formula; case; functional; remark; result
vacant O site near the boundary between non-crystalline HfO2 and non-crystalline Al2O3; 5.5 Å deep in amorphous HfO2 measured from interface 1, site bonded to 3 Hf atoms, Fermi level at its own VBM, O2 molecules as reservoir; HISS; "one site in one model; not converged with the cell's size; not checked against measurements"; E_form(q = +1) 1.92 eV
N adatom on Ru(0001) with a preadsorbed methylcyclopentadienyl coverage of 1.9 nm⁻²; in-plane cell area 1.59 nm²; RPBE//rev-vdW-DF2; the same calculation in rev-vdW-DF2 missed its lab check on clean surfaces; formation energy (reference species: NH3(g), H2(g)) 0.05 eV
atomic H adsorbed on Si-terminated MnP-type RhSi(011) (axes b < a < c) precovered with 12.6 H per nm²; 1.58 nm² cell; r²SCAN+rVV10//rev-vdW-DF2; the same calculation in rev-vdW-DF2 missed its lab check on clean surfaces; "energy of formation from H2(g) 0.07 eV; weakening of adsorption relative to the clean surface (positive if weaker) 0.44 eV"
AlH(CH3) adsorbed on Al-terminated γ-TiAl(110) precovered with 7.3 Br per nm²; 1.37 nm² cell; r²SCAN+rVV10//rev-vdW-DF2; "the same calculation in rev-vdW-DF2 missed its lab check on clean surfaces; the surface itself rearranges; the layer rearranges into a lower form than its reference; an adsorbed state may be short-lived; the layer has a lower arrangement that the search missed; may include a further rebuilding of the surface; the slab's lower magnetic state isn't used"; "ΔE_form with Al(s) and CH4(g) as reference states -0.31 eV; weakening of adsorption relative to the clean surface (positive if weaker) 0.07 eV"
CH2(ads) on Ir(111) precovered with cyclopentadienyl (Cp) groups at 1.9 per nm²; in-plane cell area 1.61 nm²; r²SCAN+rVV10//rev-vdW-DF2; "the same calculation in rev-vdW-DF2 missed its lab check on clean surfaces; an adsorbed state may be short-lived; the layer has a lower arrangement that the search missed"; formation energy (reference species: CH4(g), H2(g)) 0.73 eV
a Si vacancy near the interface of SiO2 on relaxed Si0.5Ge0.5(001); 8.9 Å into the Si0.5Ge0.5 from interface 2, at a site bonded to 2 Ge + 2 Si, Fermi level at the VBM of Si0.5Ge0.5, against Si; HSE06 hybrid DFT; "one site in one model; not checked against measurements"; "E_form(q = +1) 3.86 eV; E_form(q = 0) 3.81 eV; E_form(q = -2) 4.59 eV; E_form(q = -4) 6.93 eV"
CH3CH2O adsorbed on Mo(110) precovered with 1.1 PhMe per nm²; in-plane cell area 1.75 nm²; rev-vdW-DF2; this method missed its lab check on clean surfaces; E_f [CH4(g)/H2O(g)/H2(g) reference] -0.09 eV
SiH2CH3 adsorbate on the CoSi(100) slab with mixed Co–Si termination and a pre-existing adlayer of 3.4 CH2CHCH2 units per nm²; in-plane cell area 1.17 nm²; rev-vdW-DF2; "this method missed its lab check on clean surfaces; the layer rearranges into a higher form than its reference, and a lower one may exist"; "E_f [CH4(g)/SiH4(g)/H2(g) reference] -0.28 eV; weakening of adsorption relative to the clean surface (positive if weaker) 0.74 eV"
substitutional F on the O site in amorphous In-Zn-O (In:Zn = 1:2); at an O site originally bonded to Zn at 1.93 Å, Zn at 2.07 Å, Zn at 2.07 Å, Zn at 2.15 Å, Zn at 2.16 Å, Fermi level at the conduction band minimum, against ½F2 and ½O2; HSE06 hybrid DFT; "a learned potential made the glass; not checked against measurements; one site in one model"; E_form, charge state +1 -1.31 eV
interstitial H near the interface of pseudomorphic In0.5Ga0.5P on GaAs(001); 5.3 Å into the In0.5Ga0.5P from interface 1, bonded to 1 P at charge +1, bonded to 1 Ga at charge -1, Fermi level at the VBM of GaAs, against H2 molecules; r2SCAN meta-GGA; "one site in one model; its depth differs with its charge; not checked against measurements"; "E_form(q = +1) 0.86 eV; E_form(q = -1) 2.13 eV"
C2 adsorbed on Rh(111) precovered with 3.0 CHC per nm²; 1.01 nm² cell; optB88-vdW//rev-vdW-DF2; the same calculation in rev-vdW-DF2 missed its lab check on clean surfaces; "formation energy (reference species: CH4(g), H2(g)) 3.89 eV; weakening of adsorption relative to the clean surface (positive if weaker) 0.26 eV"
CH3CCH2 adsorbed on Si/Ti-terminated Ti5Si3(0001); -; rev-vdW-DF2; "this method missed its lab check; the program warned about an electronic state; some starts fell apart, so it may be short-lived"; formation energy (reference species: CH4(g), H2(g)) 1.08 eV